ωB97M-V/SMD//B3LYP-D4 run on Ti–O bond-breaking reaction of Ti(OH)3-OTi(OH)3 (TiO2 cluster model) in water with NH2OH as the O-nucleophile, 1 M etchant, +3 explicit H2O, direct reaction, no adduct formed (remark: this method missed its lab check; includes the metal's uptake of water; the metal may hold too few waters; forms with a further bridge, which can be much lower, were left out) finished: G_rel of the reactant complex (RC) at 25 °C, with the infinitely separated reactants set to zero = 4.3 kJ/mol, product-complex free energy at 25 °C, referenced to the free reactants = 41.0 kJ/mol
r²SCAN-D4/SMD//B3LYP-D4 run on Si-Ge bond oxidation in an aqueous medium with H2O2 as the oxidizing agent (SiGe represented by a SiH3-GeH3 cluster), 3 additional explicit water molecules, 1 M etchant, stepwise oxidation (remark: this method missed its lab check; the change with temperature is unreliable; ωB97M-V's barriers for Ge and SiGe are far above those from measured etch rates) finished: log10(k_Eyring/s⁻¹) per bond at 80 °C with 1 mol/L etchant = -1.7
CCSD(T)//ωB97X-D3(BJ) run on splitting of a free Ge(O)H molecule into neutral GeH and O fragments (remark: not checked against measurements) finished: BDE at 0 K = 4.57 eV
r²SCAN + Boltzmann transport run on MnP-structured NiSi(010) with a thin Si3N4 capping layer made by melt-quenching, surface cell of 114 Å², layer of 49 atoms/nm², ensemble average over 2 samples (remark: this method missed its lab check on pure metals; a learned potential made the layer) finished: diffusivity of surface scattering, 1 - p (0 if perfectly specular) = 0.891, excess resistivity × film thickness per surface, thick-film limit, mean over current directions = 19.33 μΩ cm nm, (ρ_film − ρ_0)·t/2 for a thick film with two identical surfaces, j ∥ [100] = 14.88 μΩ cm nm, (ρ_film − ρ_0)·t/2 for a thick film with two identical surfaces, j ∥ [001] = 23.77 μΩ cm nm
r²SCAN-D4//PBE0-D3(BJ) run on gas-phase reaction [Sc(SiMe3)3]2 → 2 Sc(SiMe3)3 (remark: not checked against measurements) finished: dissociation enthalpy at 298 K = 364.2 kJ/mol
PBEsol ΔSCF on r²SCAN+rVV10 geometries run on uncovered (111) face of rhodium, surface Rh atom (bonded to 9 Rh, and to Cl of the adsorbate; level with the adsorbate-free surface's top heavy atom; one of 3 alike) beside reacted HCl (split into Cl (on Rh) and H (on Rh)), areal coverage of 1.01 per square nanometer (remark: other products may be lower) finished: E_B(Rh 3d5/2) (E_F = 0, calibrated to one experimental line) = 306.89 eV, Rh 3d5/2 binding energy shift relative to the substrate peak = -0.33 eV
r²SCAN + transition-state theory run on an O vacancy in amorphous In-Ga-Zn oxide (In:Ga:Zn = 10:1:1), 177-atom sample no. 1 (remark: a learned potential made the glass; not checked against measurements) finished: activation energy of diffusion for the defect in the +2 charge state, 100–400 °C = 1.12 eV, Arrhenius pre-exponential of the diffusivity as log10(D_0 in cm²/s), q = +2, T = 100–400 °C = -1.9
r2SCAN run on zinc-blende GaP (F-43m), interstitial Fe (remark: a lower state may be missing) finished: number of unpaired electrons in the +2 charge state = 4, number of unpaired electrons in the +1 charge state = 3, number of unpaired electrons in the 0 charge state = 2, μ_Fe in the PAW sphere at defect charge state q = +2 = 3.04 Bohr magnetons, μ_Fe in the PAW sphere at defect charge state q = +1 = 2.65 Bohr magnetons, μ_Fe in the PAW sphere at defect charge state q = 0 = 2.12 Bohr magnetons
RPBE//r²SCAN+rVV10 run on amorphous HfO2 with 6.7 F per nm², reaction Hf* + 4 F* + Sn(acac)2(g) → Hf vacancy + HfF3(acac)(g) + SnF(acac)(g) at a top Hf atom (originally bonded to 5 F and 1 O), 1.19 nm² cell (remark: r2SCAN+rVV10 missed its lab check on which materials etch; one patch of a glass that a learned potential made; the surface is metastable, as it has a lower form) finished: overall reaction energy, normalised to the number of atoms removed = 1.00 eV
r2SCAN run on O at the fcc Cu Σ19(331)[1-10] symmetric tilt grain boundary, solute on the Cu site 0.2 Å away from the interface plane, boundary area of 1.11 nm² per solute atom (remark: this method missed its lab check; the solute relaxes over 1 Å off that site) finished: E_seg vs. interstitial solute in bulk Cu (E_seg < 0: segregation favored) = -0.50 eV
RPBE//rev-vdW-DF2 run on elementary step CHNH2* → CHNH* + H* on the Si-terminated (011) surface of IrSi (axes b < a < c) finished: barrier height from the adsorbed reactant to the transition state = 0.88 eV
r²SCAN+rVV10 on rescaled rev-vdW-DF2 geometries run on Ni in place of one Si atom 1.4 Å below the Si-terminated MnP-type RhSi(011) surface, axes b < a < c (remark: the same calculation in rev-vdW-DF2 missed its lab check on pure metals) finished: substitution energy relative to bulk Si and ferromagnetic bulk Ni = 2.71 eV, E_seg (vs. equivalent site 4.2 Å deep, negative when this site is preferred) = -0.17 eV